Calculated properties

PW91 predicts that CeGa<sub>2</sub>Al<sub>2</sub> [I4/mmm] has a magnetic moment of 0.1 μ_B/atom.

AM05 gives Mn<sub>6</sub>ZnGeC<sub>2</sub> [P4/mmm] a magnetic moment of 0.8 μ_B/atom.

PBE gives CuCrS<sub>2</sub> [R-3m] a magnetic moment of 0.0 μ_B/atom.

PBEsol gives Fe3AlH [Pm-3m] a magnetic moment of 1.2 μ_B/atom.

PBEsol gives Nd<sub>2</sub>CuO<sub>4</sub> [I4/mmm] (+1.5% equibiaxial strain in (001), other strain components zero) a magnetic moment of 0.8 μ_B/atom.

PBEsol gives Cu2FeSiTe4 [Fmm2] (-0.8% biaxial strain in the (001) plane) a magnetic moment of 0.0 μ_B/atom.

PBEsol predicts that MnFe<sub>6</sub>Pt [Cmmm] has a magnetic moment of 2.1 μ_B/atom.

HSE06 predicts that Ba<sub>2</sub>TiMnO<sub>6</sub> [P4/mmm] (lattice parameters set to Ba<sub>2</sub>ZrMnO<sub>6</sub> values) has a magnetic moment of 0.3 μ_B/atom.

r2SCAN predicts that K1 O6 Ta1 Ti2 [P4mm] (at 5 GPa) (remark: not the ground state) has a magnetic moment of 0.2 μ_B/atom.

PBEsol predicts that Mn<sub>2</sub>PdZn [P4/mmm] (under biaxial strain of -1.2% in the (001) plane) (remark: not the ground state) has a magnetic moment of 1.9 μ_B/atom.

PBEsol gives TiNiAl2 [Fm-3m] (at 4.5 GPa) (remark: doubtful) a magnetic moment of 0.1 μ_B/atom.

optB86b-vdW predicts that Co [Fm-3m] has a magnetic moment of 1.6 μ_B/atom. Experimentally, Co (Fm-3m) has a saturation moment per atom of 1.7 μB (close-packed cubic).

HSE06 predicts that VMoO<sub>5</sub> [P4/n] (under biaxial strain of +2.4% in the (001) plane) has a magnetic moment of 0.1 μ_B/atom.

LDA predicts that FeSeO4 [Cmcm] (remark: not the ground state) has a magnetic moment of 0.3 μ_B/atom.

r2SCAN gives Li3Fe4SnO8 [P-1] a magnetic moment of 0.0 μ_B/atom.

PBEsol predicts that double perovskite Ba<sub>2</sub>LuRuO<sub>6</sub> (remark: not the ground state; doubtful: the smearing may have much effect on the result) has a magnetic moment of 0.3 μ_B/atom.